We ran GGA-PBEsol on a random distribution of titanium vacancies in titanium disilicide (Fddd, No. 70) (6.2 per 100 lattice sites, or 19% of the Ti sites) and found that its typical distance from Ti to the nearest Ti is 3.11 Å, its typical distance from Ti to the nearest Si is 2.52 Å and its typical distance from Si to the nearest Si is 2.50 Å.